First-principles data

| compound | symmetry | case | method | remark | result |
|---|---|---|---|---|---|
| ditantalum nitride (Ta2N) | P-31m | Ga interstitial migration | r2SCAN | - | QTAIM charge of Ga in the ground-state configuration -1.17 e; magnetic moment of the gallium atom in the minimum-energy configuration 0 μ_B; ΔV_rel (ground state) 18.3 Å³; minimum Ga-Ta distance in the ground state 2.36 angstrom; minimum Ga-N distance in the ground state 2.68 angstrom |
| tantalum metal (Ta) | Im-3m | freestanding (111) thin film (t = 2.96 nm), number of atomic layers: 31, T: 300 K, transport axis: [1-21] | PBEsol + non-self-consistent spin-orbit coupling on rescaled r2SCAN geometries | not checked against measurements; functionals differ widely on its moments | Sharvin conductance per unit width 29.6 G₀/nm; ballistic conductance per unit cross-sectional area 0.780 ×10¹⁵ S/m²; ratio of ballistic conductance per cross-sectional area to that of the bulk 0.429; conductivity relative to bulk at the same constant relaxation time 0.202 |
| Ge0.875Sn0.125(001) 2×1 surface with spectator H adatoms away from the reaction site, its in-plane lattice fixed to that of Ge (−1.9% strain) | - | reaction Si2H6(g) → SiH3* + SiH3* (dissociative adsorption) at the two atoms of one dimer (bare Ge and bare Ge), periodic surface cell, 2.56 nm² | rev-vdW-DF2//r2SCAN+rVV10 | r2SCAN+rVV10 missed its lab check on barriers; one random arrangement of the alloy | activation barrier relative to the adsorbed state 0.43 eV; ΔE‡ measured from the infinitely separated reactants 0.05 eV; reverse reaction barrier 1.66 eV; overall reaction barrier, maximum energy rise from any state to a subsequent state 0.43 eV |
| Hf-N cleavage by aqueous HF2⁻ etchant on surface-oxidized Hf nitride (surface cluster model Hf(OH)3-NH2) | - | 1 M etchant, 3 more waters treated explicitly, bond from the metal to the incoming group forms first | ωB97M-V/C-PCM//B3LYP-D4 | this method missed its lab check; includes the metal's uptake of water; the metal may hold too few waters | Gibbs energy ΔG of the post-reactive complex relative to the reactants at infinite separation (25 °C) -198.4 kJ mol⁻¹ |
| amorphous In-Ga-Zn oxide (In:Ga:Zn = 3:2:1) | - | O atom (bonded to 2 In and 1 Zn; 2.38 Å from the defect) at an O vacancy (charge +2; the missing O was bonded to 1 Ga and 3 Zn; nearest metals Zn at 2.4 Å, Zn at 2.5 Å, Zn at 2.6 Å, Ga at 2.7 Å and In at 3.1 Å) | r2SCAN | such values missed their lab check; a learned potential made the glass | ¹⁷O quadrupole coupling constant (C_Q) 5.24 MHz; asymmetry parameter of the nuclear quadrupole interaction 0.30 |
| bare AlN(10-10) | - | C atom (bonded to 3 H and C; C-C 1.52 Å) of intact adsorbed SiH3(NiPr2), coverage 1.08 per nm² | r2SCAN ΔSCF on r2SCAN+rVV10 geometries | not checked against measurements; at best metastable, as a reacted form is lower | C 1s XPS chemical shift referenced to the C atom bonded to C and 3 H in the free SiH3(NiPr2) molecule -0.20 eV; initial-state contribution to the C 1s core-level shift relative to C bonded to 3 H and C in gas-phase SiH3(NiPr2) 0.99 eV; final-state contribution to the C 1s core-level shift relative to C bonded to 3 H and C in gas-phase SiH3(NiPr2) -1.19 eV |
| (111)-oriented TiN with one NH on every N site of the next growth layer | - | Al atom (in C2H6Al; bonded to 2 C, and to 2 N of the surface) of the adsorbed product of the step N-H* + AlMe3 → N-AlMe2* + CH4, adsorbed at a surface density of 1.08 × 10¹⁴ per cm² | RPBE ΔSCF on r2SCAN+rVV10 geometries | its lab check passed, but had no case like this; an idealized termination; its calibration, in a metal, may not carry over; the product may have lower forms | Al 2p3/2 core-level binding energy relative to E_F (calibrated against one experimental peak) 73.02 eV |
| zinc-blende AlAs | F-43m | Te on As's site next to interstitial H, charge 0, C3v symmetry, local vibrational mode: the highest of 2, mainly a stretch of Al-H | RPBE at r2SCAN's lattice | - | harmonic frequency calculated in the 64-atom host supercell with one k-point 1474 cm^-1 |
| the aqueous oxidation of the Si-H bond of Si(OH)3-H by H2O2 with HCl | - | 3 further explicit waters, etchant at 1 mol/L, its parts already together, an alternative to the lowest path found, multistep oxidation | ωB97M-V/C-PCM//B3LYP-D4 | this method missed its lab check | activation free energy at 25 °C (largest rise from the reactants or any earlier minimum) 109.5 kJ mol⁻¹ |
| the aqueous cleavage of the Ge-O bond of Ge(OH)3-OSiH3 (a cluster model of SiGe's oxide) by water | - | 4 further explicit waters, in pure water, associative path | ωB97M-V/C-PCM//B3LYP-D4 | this method missed its lab check; in ωB97M-V/SMD it lies below a neighboring minimum, so is no barrier from that side | free energy of the Ge–O bond-forming transition state TS1 relative to the isolated reactants at 25 °C 27.0 kJ mol⁻¹; Gibbs free energy of TS2 (2 H transfers) relative to the separated reactants at 25 °C 60.4 kJ mol⁻¹; free energy of the third activated complex (H transfer) relative to the sum of the individual reactant free energies at 25 °C 53.3 kJ mol⁻¹; relative Gibbs energy of TS4 (Ge-O bond breaking, 25 °C, separated reactants set to zero) 38.6 kJ mol⁻¹ |
| amorphous Ga2O3 | - | O atom (bonded to 3 Ga; 3.70 Å from the defect) at an O vacancy (charge 0; the missing O was bonded to 2 Ga; nearest metals Ga at 1.4 Å, Ga at 1.6 Å, Ga at 2.7 Å, Ga at 3.6 Å and Ga at 3.6 Å) | HSE06 on r2SCAN geometries | such values missed their lab check; a learned potential made the glass | ¹⁷O quadrupole coupling constant (C_Q) 5.70 MHz |
| aqueous-phase reaction of HO2⁻ with the silicon cluster model Si(SiH3)F2-SiH3 that breaks the Si–Si bond but not the O–O bond | - | associative attack at 1 molar etchant, with 3 more water molecules included explicitly | DLPNO-CCSD(T)/CBS//B3LYP-D4 plus ωB97M-V/SMD solvation | this method missed its lab check; another of the molecules may react from a side branch more easily | activation free energy at 25 °C (largest rise from the reactants or any earlier minimum) 65.6 kJ mol⁻¹ |
| second transition state in the aqueous cleavage of the Si-H bond of Si(SiH3)F2-H (a cluster model of silicon) by HF2⁻ with NH4⁺ | - | 3 further explicit waters, etchant at 1 mol/L, its parts already together, associative path; at this point: Si-F forms and H transfer | B3LYP-D4/C-PCM | - | length of the Si–H bond to the leaving group 1.483 angstrom; magnitude of the imaginary vibrational frequency 154 cm^-1; d(Si–F) of the forming bond 2.216 angstrom; angle between the forming bond and the leaving-group bond 80 ° |
| substitutionally Sn-doped MgZnO2 (Pmc21, 12.5% of Zn sites, 2.6×10²¹ cm⁻³) | - | ordered alloy, neutral dopants in a periodic supercell, undoped r2SCAN lattice parameters | r2SCAN | not checked against measurements; the host is distorted throughout the cell | mean lattice strain Δa/a on cell relaxation 0.895 %; strain along the a axis on full cell relaxation 0.475 %; linear strain along b after variable-cell relaxation 0.952 %; eigenstrain along the c axis 1.257 %; ratio of linear lattice strain to dopant concentration, ε/N 3.38 Å³; calculated ΔE_g from dopant-induced strain only -0.098 eV |
| sinoite (disilicon dinitride oxide) | - | Ni interstitial migration, path: the lowest for long-range travel along one line, charge 0 | r2SCAN | a rival form or path lies close; not checked against measurements | activation volume for migration (positive when the barrier increases with pressure) 4.0 Å³; biaxial strain sensitivity of the activation energy for migration, (001) plane, tension positive -42 meV/%; dE_m/dε (uniaxial stress ∥ [100], tensile ε > 0) -2 meV/% |
| gas-phase dissociative electron attachment e⁻ + MgPhCl → MgPh + Cl⁻ | - | - | CCSD(T)//ωB97X-D3(BJ) | not checked against measurements | thermodynamic energy threshold E_thr at 0 K 1.35 eV |
| HF2⁻-mediated Ti–O bond cleavage in the Ti(OH)3-OSi(OH)3 cluster model of titanium silicate in aqueous solution | - | 1 M etchant, 3 more waters treated explicitly, bond from the metal to the incoming group forms first | PBE0-D3(BJ)/SMD//B3LYP-D4 | this method missed its lab check; includes the metal's uptake of water; the metal may hold too few waters; forms with a further bridge, which can be much lower, were left out | Gibbs free energy of association of the separated reactants into the reactant complex at 25 °C -3.2 kJ mol⁻¹; Gibbs free energy of the first intermediate (bond intact, new non-water ligand on the metal) relative to the separated reactants at 25 °C -23.8 kJ mol⁻¹; ΔG of TS2 vs. separated reactants (Ti–F formation, 25 °C) -14.8 kJ mol⁻¹; free energy of the third activated complex (H transfer) relative to the sum of the individual reactant free energies at 25 °C -31.8 kJ mol⁻¹ |
| amorphous In-Zn mixed oxide with a molar In-to-Zn ratio of 1:5 | - | Zn atom (bonded to 5 O; 3.94 Å from the defect) at an O vacancy holding two H (charge +2; as one H on metal and a hydroxyl; the missing O was bonded to 4 Zn; nearest metals Zn at 1.9 Å, Zn at 2.0 Å, Zn at 2.2 Å, Zn at 2.4 Å and Zn at 2.7 Å) | r2SCAN | such values missed their lab check; a learned potential made the glass | ⁶⁷Zn NQCC (C_Q) 10.3 MHz; asymmetry parameter of the nuclear quadrupole interaction 0.66 |
| a bilayer of GaSe-type GaInSe2 (Se-Ga-In-Se from the bottom) on SnSe2 in AbC AccA stacking | - | sites lettered from the bottom, anions in capitals, strained to a common lattice | optB86b-vdW | not checked against measurements | VB edge position relative to E_vac on the upper side -6.069 eV; CBM vs. vacuum (top surface) -5.551 eV |
| α-quartz germanium oxide | P3121 | Hf_Ge-H_i associate, charge 0, spin 1/2, about C1 symmetry, nucleus: O with 2 Ge at 1.73 to 1.78 Å, 1.78 Å from the atom with the most spin | HSE06 | this charge is never the stable one | ¹⁷O A-tensor eigenvalue of smallest magnitude -34.6 MHz; ¹⁷O A-tensor eigenvalue of intermediate magnitude -34.9 MHz; largest-magnitude principal value of the ¹⁷O hyperfine tensor -46.8 MHz; core contribution to the ¹⁷O Fermi contact term 1.99 MHz |
| aqueous half-reaction [TiCl3(OH)(H2O)2] + H⁺ + e⁻ ⇌ [TiCl3(H2O)3] | - | - | r2SCAN-D4/SMD//B3LYP-D4 with no outer waters | the same calculation in ωB97M-V/SMD missed its lab check; the method's mean absolute error on like measurements is 0.26 V | E⁰ vs. standard hydrogen electrode -0.28 V |
| Ni(CH2CHCH2)2 on Ni/Si-terminated NiSi(111) with 5.2 preadsorbed CH3 per nm² | - | cell cross-section 1.16 nm^2 | r2SCAN+rVV10//rev-vdW-DF2 | the same calculation in rev-vdW-DF2 missed its lab check on clean surfaces | chemisorption or physisorption energy (negative if bound) -0.55 eV |
| added argon atom in amorphous Ti35Si22N43 | - | in one cell, at the most stable site, with nearby atoms N 2.68, N 2.69, Ti 2.69, N 2.74, Ti 2.97, N 3.01, Ti 3.01, Ti 3.03, N 3.04, N 3.05, Ti 3.05, Ti 3.44 Å away, without zero-point energy | RPBE on rescaled r2SCAN geometries | not checked against measurements; a most stable site has a host atom moved to another place, and a lower one may have been missed; a learned potential made the glass | insertion energy at the most favourable site per atom, with respect to Ar gas 3.21 eV |
| a-InGaZnO4 surface at a coverage of 6.9 OH/nm² | - | band of the umbrella of SiH3 bonded to O (mixed with the antisymmetric deformation of SiH3 bonded to O; one mode per cell) at the reacting site after the step O-H* + SiH3(NiPr2) → O-SiH3* + HNiPr2, supercell cross-section 1.2 nm² | PBEsol | such values missed their lab check in r2SCAN+rVV10; one small patch, and a learned potential made the glass; the product may have lower forms | harmonic frequency 926 cm^-1 |
| cubic diamond (carbon) | - | S_C-H_i associate, charge 0, Cs symmetry, local vibrational mode: the highest of 3, mainly a stretch of S-H | r2SCAN | - | Δω_harm (H→D at the defect) -893.4 cm^-1; harmonic H/D frequency ratio with the defect's H replaced by D 1.398; isotopic shift of the harmonic frequency on replacing ³²S with ³⁴S at one site 1.28 Å from the H atom of the defect -1.9 cm^-1 |
| the reaction MoF6* + BH2* → MoF5* + BH2F* on Mo(111) | - | - | RPBE//rev-vdW-DF2 | the path may rise further; only an estimate, as no saddle converged | ΔE‡ from the separately adsorbed reactants 0.72 eV |
| I-doped β-Ga2O3 (C2/m, 5.56% of O sites substituted, 3.2×10²¹ cm⁻³) | - | neutral-dopant supercell, site adjacent to 3 Ga atoms (1 on tetrahedral sites), cell held at the pristine r2SCAN lattice, spin-orbit coupling omitted | TASK on r2SCAN geometries | the same calculation in HSE06 missed its lab check | conductivity effective mass along a for the undoped host with rigid bands filled to the same electron concentration 0.648 m₀; b-axis optical mass m*_opt (undoped host, rigid bands, same electron concentration) 0.576 m₀; rigid-band optical effective mass of the undoped host along c* at the same electron density 0.571 m₀ |
| initially unterminated α-Al2O3(0001) carrying O-to-2 F replacements at 0.7 per nm² | - | recoil ejection of AlF from the surface, outward-normal kick to AlF (2× Al-O, 1× Al-F surface bonds, Al at −1.63 Å relative to the highest atom), 1.37 nm² cell area, 0 K, one trajectory, 15.34 eV recoil | r2SCAN molecular dynamics | - | magnetisation integrated within the AlF group's atomic spheres at t = 6.76 fs 0.00 μ_B; magnetisation integrated within the AlF group's atomic spheres at t = 13.87 fs 0.00 μ_B; magnetisation integrated within the AlF group's atomic spheres at t = 23.78 fs 0.00 μ_B; magnetisation integrated within the AlF group's atomic spheres at t = 35.99 fs 0.35 μ_B; magnetisation integrated within the AlF group's atomic spheres at t = 52.59 fs 0.23 μ_B; magnetisation integrated within the AlF group's atomic spheres at t = 74.12 fs 0.06 μ_B |
| unmodified ZrO2(-111) in the monoclinic phase | - | ordered monolayer of the amine C10H6F17N (R-NH2 → RNH2*, R = 1H,1H,2H,2H-perfluorodecyl), packing density 3.38 molecules/nm², 3 per supercell | optB88-vdW on rev-vdW-DF2 geometries | not checked against measurements | energy of reaction per attached molecule starting from the unfunctionalised substrate and the gas (negative if downhill) -2.28 eV |
| O on N's site with added H near the interface of Al2SiO5 on GaN(0001) | - | d = 4.1 Å into GaN, interface 1: Ga-polar GaN(0001)/Al2SiO5 | HISS | one site in one model; one charge is only metastable; its depth differs with its charge; the same calculation in HSE06 missed its lab check | energy of the +2/+1 transition level relative to the valence-band edge of GaN 4.13 eV |
| clean W(110) surface | - | C atom (bonded to H and 2 C; one of 2 alike) of intact adsorbed MgCp2, adsorbed at a surface density of 0.88 × 10¹⁴ per cm² | PBEsol ΔSCF on r2SCAN+rVV10 geometries | not checked against measurements; partly dissociated, with a bond stretched by over 18% | core-level C 1s binding-energy shift (relative to C bonded to H, 2 C and Mg in gaseous MgCp2, after adding the adsorbate-free surface's work function) -0.80 eV |
| amorphous In-Zn mixed oxide with a molar In-to-Zn ratio of 5:1 | - | O atom (neighbours In at 2.12 Å (which has 6 O), In at 2.19 Å (5 O), In at 2.23 Å (6 O), In at 2.23 Å (5 O); 2.9 Å from the defect) at an O vacancy holding one H (charge +1; as H on metal; the missing O was bonded to 3 In; nearest metals In at 2.0 Å, In at 2.0 Å, In at 2.2 Å, Zn at 3.3 Å and In at 3.6 Å) | r2SCAN | not checked against measurements; a learned potential made the glass; without the cell's charged background, about 0.2 eV higher per unit of positive charge; with the core hole its sign may differ | ΔE_B(O 1s, initial state) with respect to the pristine-film O average 0.34 eV; O 1s BE shift (initial state only, same atom, defective minus pristine) 0.51 eV |